[r2SCAN-L] BaCuZn2 (Cmcm, #63) (remark: doubtful: the average over energy may be far from the value at the Fermi level itself, and can even change the other way): density of states within about 0.2 eV of the Fermi energy = 0.491 states/eV per atom
[vdW-DF3-opt1] Sr2IrCu (R3m, #160): density of states within about 0.2 eV of the Fermi energy = 0.596 states/eV per atom, Fermi-surface average of vF = 2.454 10⁵ m/s
[DFT-PBEsol] In3AlN2Sb2 (Pmm2): density of states within about 0.2 eV of the Fermi energy = 0.317 states/eV per atom
[DFT-PBEsol] CuMoFe2Pt4 (P4/mmm, #123): density of states within about 0.2 eV of the Fermi energy = 0.649 states/eV per atom, degree of spin polarisation around EF = -13.48 %, largest on-site spin moment = 2.938 μB
[DFT (r2SCAN)] Fe3Pt (Pm-3n, #223), moments aligned ↑↑↓: density of states within about 0.2 eV of the Fermi energy = 0.835 states/eV per atom, degree of spin polarisation around EF = 5.20 %, largest on-site spin moment = 3.058 μB, energy relative to the FM-initialized state = 245.6 meV per Fe atom; vs observed: Fe3Pt (Cu3Au type, Pm-3m): ordered moment 2.7 μB (for Fe, 4.2 K, atomically ordered)
[r2SCAN+SOC] V4Pd (Fmmm): density of states within about 0.2 eV of the Fermi energy = 1.192 states/eV per atom
[DFT (r2SCAN)] In2NBi (P3m1, #156), using the In2NSb cell parameters: density of states within about 0.2 eV of the Fermi energy = 0.347 states/eV per atom
[DFT (r2SCAN)] YNi3Al2 (Cmmm, #65): density of states within about 0.2 eV of the Fermi energy = 0.710 states/eV per atom
[DFT-PBEsol] Ag3InSn3Bi (Pmm2, #25), under an applied pressure of 4.5 GPa: density of states within about 0.2 eV of the Fermi energy = 0.340 states/eV per atom
[vdW-DF-C09] Sc4P3S (Cmmm, #65): density of states within about 0.2 eV of the Fermi energy = 0.212 states/eV per atom
[hybrid DFT (HSE06)] CuRhAl4 (Cmmm, #65): density of states within about 0.2 eV of the Fermi energy = 0.080 states/eV per atom
[optB88-vdW] SrIrIn2 (Cmcm, #63): density of states within about 0.2 eV of the Fermi energy = 0.507 states/eV per atom
[revTPSS] ScAgNiGa (P-3m1, #164): density of states within about 0.2 eV of the Fermi energy = 0.526 states/eV per atom
[hybrid DFT (HSE06)] MgTiAg4 (Cmmm, #65), +1.5% uniaxial deformation along [100]: density of states within about 0.2 eV of the Fermi energy = 0.344 states/eV per atom, energy difference ΔE with respect to the unstrained lattice = 2.008 meV per atom, uniaxial normal stress (compression negative) = 2.395 GPa
[LDA+U] LiTiPb2O6 (I4/m, #87): density of states within about 0.2 eV of the Fermi energy = 0.314 states/eV per atom
[DFT (LDA)] TiNi2Si6 (P-3m1, #164): density of states within about 0.2 eV of the Fermi energy = 0.408 states/eV per atom
[hybrid DFT (HSE06)] TaPt2Al3 (P4/mmm, #123): density of states within about 0.2 eV of the Fermi energy = 0.260 states/eV per atom
[DFT-PBEsol] ordered Hf0.5Ti0.5Br3 (Fm-3m, #225) (remark: not the ground state): density of states within about 0.2 eV of the Fermi energy = 0.596 states/eV per atom, degree of spin polarisation around EF = 82.17 %, polycrystalline shear modulus in the Voigt-Reuss-Hill approximation = 21.03 GPa, Young's modulus E in the Hill approximation = 53.15 GPa, second-order elastic constant C11 = 92.33 GPa, second-order elastic constant C12 = 9.98 GPa
[TM] Zr4CoPdP2 (Pm, #6): density of states within about 0.2 eV of the Fermi energy = 0.688 states/eV per atom
[rev-vdW-DF2] ZrPd6Bi (P4/mmm, #123): density of states within about 0.2 eV of the Fermi energy = 0.449 states/eV per atom
[DFT-PBEsol] TaSiCSn (Pmm2, #25) (remark: doubtful): density of states within about 0.2 eV of the Fermi energy = 0.647 states/eV per atom
[SCAN+rVV10] Sr2NbO4 (I4/mmm, #139): density of states within about 0.2 eV of the Fermi energy = 0.405 states/eV per atom
[DFT (r2SCAN)] TiPt2Al (P4/mmm), -1% biaxial strain in the (001) plane: density of states within about 0.2 eV of the Fermi energy = 0.595 states/eV per atom, Fermi-surface average of vF = 4.016 10⁵ m/s, energy difference ΔE with respect to the unstrained lattice = 1.665 meV per atom, average in-plane stress (tensile positive) = -1.848 GPa
[vdW-DF3-opt2] CoS (I4/m, #87): density of states within about 0.2 eV of the Fermi energy = 0.712 states/eV per atom
[DFT (LDA)] W3NbAl2N2 (P3m1): density of states within about 0.2 eV of the Fermi energy = 0.683 states/eV per atom
[DFT-PBEsol] α-TiCr2, -1.2% uniaxial deformation along [111] (remark: doubtful: the k-mesh, or the interpolation on it, may be too coarse): density of states within about 0.2 eV of the Fermi energy = 0.545 states/eV per atom
[DFT (r2SCAN)] In6GaBi (P4/mmm, #123), biaxially strained by -1.5% in the (100) plane: density of states within about 0.2 eV of the Fermi energy = 0.463 states/eV per atom, average in-plane stress (tensile positive) = -0.297 GPa
[r2SCAN+D3(BJ)-ATM] Nb6WPd (I4/mmm, #139): density of states within about 0.2 eV of the Fermi energy = 0.721 states/eV per atom
[DFT (LDA)] TiO (Fm-3m, #225): density of states within about 0.2 eV of the Fermi energy = 0.627 states/eV per atom, Fermi-surface average of vF = 5.788 10⁵ m/s
[DFT-PBEsol] Ge6Si3C (R3m, #160), biaxially strained by -1.2% in the (0001) plane: density of states within about 0.2 eV of the Fermi energy = 0.063 states/eV per atom, energy difference ΔE with respect to the unstrained lattice = 3.542 meV per atom, average in-plane stress (tensile positive) = -2.414 GPa
[AM05] CoPd2 (C2/m, #12), without spin polarization: density of states within about 0.2 eV of the Fermi energy = 2.537 states/eV per atom
[DFT (r2SCAN)] Ti3MoRu3Co (P4mm), +3% biaxial strain in the (100) plane, other dimensions held: density of states within about 0.2 eV of the Fermi energy = 0.437 states/eV per atom, degree of spin polarisation around EF = 5.65 %, largest on-site spin moment = 1.763 μB